PBE predicts that tetragonal Ga1 Pa2 (space group I4/mcm) has a transport spin polarization (negative if minority spins dominate) of 0.0 %.

r2SCAN predicts that LiIrBe2 (space group Fm-3m) has a transport spin polarization (negative if minority spins dominate) of 0.0 %, a minimum plasma energy ħω_p over all directions of 8.09 eV, a ħω_p (largest principal component) of 8.09 eV, a ρλ product of 8.2 10⁻¹⁶ Ω m², a ρλ along the best axis of 8.2 10⁻¹⁶ Ω m² and a ρλ along the worst axis of 8.2 10⁻¹⁶ Ω m².

r2SCAN+rVV10 predicts that tetragonal Ca1 Cu2 O7 Sr2 Tl1 (space group P4/mmm) has a transport spin polarization (negative if minority spins dominate) of 0.0 %, a root-mean-square Fermi speed ⟨v_F²⟩^(1/2) of 4.56 10⁵ m/s, a minimum plasma energy ħω_p over all directions of 0.54 eV, a ρλ product of 37.8 10⁻¹⁶ Ω m², a ρλ along the best axis of 26.2 10⁻¹⁶ Ω m² and a ρλ along the worst axis of 348.1 10⁻¹⁶ Ω m².

r2SCAN+rVV10 predicts that BaGaSi (space group P-6m2) has a transport spin polarization (negative if minority spins dominate) of 0.0 %, a root-mean-square Fermi speed ⟨v_F²⟩^(1/2) of 5.59 10⁵ m/s, a minimum plasma energy ħω_p over all directions of 2.23 eV, a ρλ product of 22.7 10⁻¹⁶ Ω m², a ρλ along the best axis of 17.7 10⁻¹⁶ Ω m² and a ρλ along the worst axis of 52.1 10⁻¹⁶ Ω m².

r2SCAN+rVV10 predicts that tetragonal Cs1 In1 Sb1 (space group P4/nmm) has a transport spin polarization (negative if minority spins dominate) of 0.0 %, a root-mean-square Fermi speed ⟨v_F²⟩^(1/2) of 7.79 10⁵ m/s, a minimum plasma energy ħω_p over all directions of 0.61 eV, a ρλ product of 30.8 10⁻¹⁶ Ω m², a ρλ along the best axis of 21.0 10⁻¹⁶ Ω m² and a ρλ along the worst axis of 530.3 10⁻¹⁶ Ω m².

r2SCAN gives orthorhombic C2 Co1 Y1 (space group Amm2) a transport spin polarization (negative if minority spins dominate) of 0.0 %.

r2SCAN gives tetragonal Nb4 Ta1 Te4 (space group I4/m) a transport spin polarization (negative if minority spins dominate) of 0.0 %, a minimum plasma energy ħω_p over all directions of 1.02 eV, a ħω_p (largest principal component) of 1.73 eV, a ρλ product of 73.5 10⁻¹⁶ Ω m², a ρλ along the best axis of 41.6 10⁻¹⁶ Ω m² and a ρλ along the worst axis of 119.0 10⁻¹⁶ Ω m².

r2SCAN gives hexagonal Se4 Zr3 (space group P63/m) a transport spin polarization (negative if minority spins dominate) of 0.0 %, a minimum plasma energy ħω_p over all directions of 1.63 eV, a ħω_p (largest principal component) of 1.90 eV, a ρλ product of 58.1 10⁻¹⁶ Ω m², a ρλ along the best axis of 52.9 10⁻¹⁶ Ω m² and a ρλ along the worst axis of 72.0 10⁻¹⁶ Ω m².

r2SCAN predicts that Y2RuGe2 (space group C2/m) has a transport spin polarization (negative if minority spins dominate) of 27 %, a minimum plasma energy ħω_p over all directions of 1.65 eV, a ħω_p (largest principal component) of 2.25 eV, a ρλ product of 35.0 10⁻¹⁶ Ω m², a ρλ along the best axis of 26.8 10⁻¹⁶ Ω m² and a ρλ along the worst axis of 48.6 10⁻¹⁶ Ω m².

r2SCAN predicts that trigonal Nb1 Re2 (space group P-3m1) has a transport spin polarization (negative if minority spins dominate) of 0.0 %, a minimum plasma energy ħω_p over all directions of 8.12 eV, a ħω_p (largest principal component) of 8.17 eV, an average resistivity–mean free path product of 5.9 10⁻¹⁶ Ω m², a ρλ along the best axis of 5.8 10⁻¹⁶ Ω m² and a ρλ along the worst axis of 6.0 10⁻¹⁶ Ω m².

r2SCAN gives Y3Sc2Ge3 (space group P63/mcm) a transport spin polarization (negative if minority spins dominate) of 62 %, a minimum plasma energy ħω_p over all directions of 1.70 eV, a ħω_p (largest principal component) of 1.97 eV, a ρλ product of 41.4 10⁻¹⁶ Ω m², a ρλ along the best axis of 31.8 10⁻¹⁶ Ω m² and a ρλ along the worst axis of 48.7 10⁻¹⁶ Ω m².

PBE predicts that tetragonal Be12 Co1 (space group I4/mmm) has a transport spin polarization (negative if minority spins dominate) of 0.0 % and an anisotropy ratio of the plasma frequency (max/min) of 1.16.

r2SCAN gives tetragonal Rh1 Zr2 (space group I4/mcm) a transport spin polarization (negative if minority spins dominate) of 0.0 %, a minimum plasma energy ħω_p over all directions of 3.54 eV, a ħω_p (largest principal component) of 3.68 eV, a ρλ product of 11.3 10⁻¹⁶ Ω m², a ρλ along the best axis of 10.6 10⁻¹⁶ Ω m² and a ρλ along the worst axis of 12.7 10⁻¹⁶ Ω m².

r2SCAN gives hexagonal Ni1 P1 Sr1 (space group P63/mmc) a transport spin polarization (negative if minority spins dominate) of 0.0 %.

r2SCAN+rVV10 predicts that trigonal Nb1 Se1 Te1 (space group P3m1) has a transport spin polarization (negative if minority spins dominate) of 0.0 %, a root-mean-square Fermi speed ⟨v_F²⟩^(1/2) of 4.26 10⁵ m/s, a minimum plasma energy ħω_p over all directions of 2.32 eV, a ρλ product of 15.9 10⁻¹⁶ Ω m², a ρλ along the best axis of 12.6 10⁻¹⁶ Ω m² and a ρλ along the worst axis of 33.0 10⁻¹⁶ Ω m².

r2SCAN+rVV10 gives orthorhombic Br1 Cs3 Ge2 Pt2 (space group Cmcm) a transport spin polarization (negative if minority spins dominate) of 0.0 %, a root-mean-square Fermi speed ⟨v_F²⟩^(1/2) of 5.86 10⁵ m/s, a minimum plasma energy ħω_p over all directions of 0.34 eV, a ρλ product of 53.3 10⁻¹⁶ Ω m², a ρλ along the best axis of 18.4 10⁻¹⁶ Ω m² and a max. plasma freq. of 4.16 eV.

r2SCAN+rVV10 predicts that hexagonal B1 Li1 Pd1 Pt2 (space group P-62m) has a transport spin polarization (negative if minority spins dominate) of 0.0 %, a root-mean-square Fermi speed ⟨v_F²⟩^(1/2) of 6.72 10⁵ m/s, a minimum plasma energy ħω_p over all directions of 3.63 eV, a ρλ product of 13.5 10⁻¹⁶ Ω m², a ρλ along the best axis of 6.8 10⁻¹⁶ Ω m² and a ρλ along the worst axis of 26.6 10⁻¹⁶ Ω m².

r2SCAN predicts that CaNi2Si2 (space group I4/mmm) has a transport spin polarization (negative if minority spins dominate) of 0.0 %, a minimum plasma energy ħω_p over all directions of 5.42 eV, a ħω_p (largest principal component) of 5.48 eV, a ρλ product of 9.6 10⁻¹⁶ Ω m², a ρλ along the best axis of 8.9 10⁻¹⁶ Ω m² and a ρλ along the worst axis of 11.4 10⁻¹⁶ Ω m².

PBE predicts that hexagonal Re1 Sc3 Te2 Y3 (space group P-62m) has a transport spin polarization (negative if minority spins dominate) of 0.0 % and an anisotropy ratio of the plasma frequency (max/min) of 1.12.

r2SCAN predicts that PbTaS2 (space group P63/mmc) has a transport spin polarization (negative if minority spins dominate) of 0.0 %.

r2SCAN+rVV10 gives hexagonal Ba3 Ir1 N3 (space group P63/m) a transport spin polarization (negative if minority spins dominate) of 0.0 %, a root-mean-square Fermi speed ⟨v_F²⟩^(1/2) of 2.72 10⁵ m/s, a minimum plasma energy ħω_p over all directions of 0.26 eV, a ρλ product of 37.7 10⁻¹⁶ Ω m², a ρλ along the best axis of 12.8 10⁻¹⁶ Ω m² and a ħω_p (largest principal component) of 3.28 eV.

r2SCAN gives rhombohedral B1 Sc2 (space group R-3m) a transport spin polarization (negative if minority spins dominate) of 0.0 %.

r2SCAN gives cubic C1 Cd2 La3 (space group P4132) a transport spin polarization (negative if minority spins dominate) of 0.0 %, a minimum plasma energy ħω_p over all directions of 1.96 eV, a ħω_p (largest principal component) of 1.96 eV, a ρλ product of 32.2 10⁻¹⁶ Ω m², a ρλ along the best axis of 32.2 10⁻¹⁶ Ω m² and a ρλ along the worst axis of 32.2 10⁻¹⁶ Ω m².

r2SCAN gives tetragonal In1 Ru1 Sc2 (space group P4/mmm) a transport spin polarization (negative if minority spins dominate) of 0.0 %, a minimum plasma energy ħω_p over all directions of 3.71 eV, a ħω_p (largest principal component) of 5.35 eV, a ρλ product of 18.2 10⁻¹⁶ Ω m², a ρλ along the best axis of 12.4 10⁻¹⁶ Ω m² and a ρλ along the worst axis of 23.6 10⁻¹⁶ Ω m².

r2SCAN predicts that tetragonal Fe1 H2 Mn2 (space group I4/mmm) has a transport spin polarization (negative if minority spins dominate) of 0.0 %, a minimum plasma energy ħω_p over all directions of 1.45 eV, a ħω_p (largest principal component) of 2.98 eV, a ρλ product of 17.1 10⁻¹⁶ Ω m², a ρλ along the best axis of 13.1 10⁻¹⁶ Ω m² and a ρλ along the worst axis of 44.9 10⁻¹⁶ Ω m².

r2SCAN+rVV10 gives tetragonal Ag2 Sc1 Zn3 (space group P4/mmm) a transport spin polarization (negative if minority spins dominate) of -9 %, a root-mean-square Fermi speed ⟨v_F²⟩^(1/2) of 6.55 10⁵ m/s, a minimum plasma energy ħω_p over all directions of 5.32 eV, a ρλ product of 11.0 10⁻¹⁶ Ω m², a ρλ along the best axis of 10.0 10⁻¹⁶ Ω m² and a ρλ along the worst axis of 13.8 10⁻¹⁶ Ω m².

r2SCAN gives orthorhombic Lu1 Ni1 P1 Si2 (space group Cmmm) a transport spin polarization (negative if minority spins dominate) of 0.0 %, a minimum plasma energy ħω_p over all directions of 2.85 eV, a ħω_p (largest principal component) of 6.03 eV, a ρλ product of 20.5 10⁻¹⁶ Ω m², a ρλ along the best axis of 14.1 10⁻¹⁶ Ω m² and a ρλ along the worst axis of 45.7 10⁻¹⁶ Ω m².

r2SCAN gives B2 ScRu a transport spin polarization (negative if minority spins dominate) of 0.0 %, a minimum plasma energy ħω_p over all directions of 7.64 eV, a ħω_p (largest principal component) of 7.64 eV, a ρλ product of 6.5 10⁻¹⁶ Ω m², a ρλ along the best axis of 6.5 10⁻¹⁶ Ω m² and a ρλ along the worst axis of 6.5 10⁻¹⁶ Ω m².

r2SCAN gives beta-Mn-type Mo3Al2C a transport spin polarization (negative if minority spins dominate) of 0.0 %, a minimum plasma energy ħω_p over all directions of 2.16 eV, a ħω_p (largest principal component) of 2.16 eV, a ρλ product of 23.9 10⁻¹⁶ Ω m², a ρλ along the best axis of 23.9 10⁻¹⁶ Ω m² and a ρλ along the worst axis of 23.9 10⁻¹⁶ Ω m².

r2SCAN+rVV10 predicts that TiO (space group P-62m) has a transport spin polarization (negative if minority spins dominate) of 0.0 %, a root-mean-square Fermi speed ⟨v_F²⟩^(1/2) of 4.08 10⁵ m/s, a minimum plasma energy ħω_p over all directions of 1.91 eV, a ρλ product of 54.3 10⁻¹⁶ Ω m², a ρλ along the best axis of 53.1 10⁻¹⁶ Ω m² and a ρλ along the worst axis of 56.9 10⁻¹⁶ Ω m².

r2SCAN gives cubic Ag7 O8 (space group Fm-3m) a transport spin polarization (negative if minority spins dominate) of 0.0 %, a minimum plasma energy ħω_p over all directions of 2.39 eV, a ħω_p (largest principal component) of 2.39 eV, a ρλ product of 23.4 10⁻¹⁶ Ω m², a ρλ along the best axis of 23.4 10⁻¹⁶ Ω m² and a ρλ along the worst axis of 23.4 10⁻¹⁶ Ω m².

r2SCAN gives Ni3B (space group Pnma) a transport spin polarization (negative if minority spins dominate) of 0.0 %, a minimum plasma energy ħω_p over all directions of 2.83 eV, a ħω_p (largest principal component) of 3.88 eV, a ρλ product of 10.7 10⁻¹⁶ Ω m², a ρλ along the best axis of 8.7 10⁻¹⁶ Ω m² and a ρλ along the worst axis of 16.1 10⁻¹⁶ Ω m².